Li3CePa2Te6 in C2/m, no. 12
functional: r2SCAN+rVV10
NN Li–Te separation: 2.97 angstrom
NN Pa–Te separation: 3.12 angstrom
NN Ce–Te separation: 3.19 angstrom

Na2TbHoS4 in P2/m, no. 10
functional: r2SCAN
NN Ho–S separation: 2.73 angstrom
NN Tb–S separation: 2.75 angstrom
NN Na–S separation: 2.90 angstrom

RbUBS4 in P2_1/m, no. 11
functional: r2SCAN
NN B–S separation: 1.93 angstrom
NN U–S separation: 2.66 angstrom
NN Rb–S separation: 3.37 angstrom

Na2LiNpI6 in R3, no. 146
functional: r2SCAN+rVV10
NN Li–I separation: 2.96 angstrom
NN Np–I separation: 3.10 angstrom
NN Na–I separation: 3.11 angstrom

LiY2Te3 in Immm
functional: r2SCAN+rVV10
NN Li–Te separation: 2.98 angstrom
NN Y–Te separation: 3.05 angstrom

C18H16O5S in P-1, no. 2
functional: r2SCAN+rVV10
NN C–H separation: 1.08 angstrom
NN C–O separation: 1.21 angstrom
first-neighbor distance r(C–C): 1.38 angstrom
NN O–S separation: 1.50 angstrom

Sr2Eu(PO4)2 in R-3m, no. 166
functional: r2SCAN
NN P–O separation: 1.53 angstrom
NN Sr–O separation: 2.44 angstrom
NN Eu–O separation: 2.58 angstrom

ordered ZrFeRhGa0.5Al0.5 in P-4m2, no. 115
functional: r2SCAN
NN Rh–Al separation: 2.68 angstrom
NN Zr–Rh separation: 2.68 angstrom
NN Zr–Fe separation: 2.70 angstrom
NN Fe–Ga separation: 2.71 angstrom

Zr4PS5 in C2/m
functional: r2SCAN
NN Zr–S separation: 2.55 angstrom
NN Zr–P separation: 2.57 angstrom

CuNi2F6 in P42/mnm
functional: r2SCAN+U
NN Cu–F separation: 1.93 angstrom
NN Ni–F separation: 1.96 angstrom

ordered Mg7Ga0.5Al0.5 in P-6m2, no. 187
functional: r2SCAN
first-neighbor distance r(Mg–Mg): 3.08 angstrom
NN Mg–Ga separation: 3.10 angstrom
NN Mg–Al separation: 3.11 angstrom

La2MgBi5 in Cmmm, no. 65
functional: r2SCAN+rVV10
NN Mg–Bi separation: 3.20 angstrom
NN La–Bi separation: 3.38 angstrom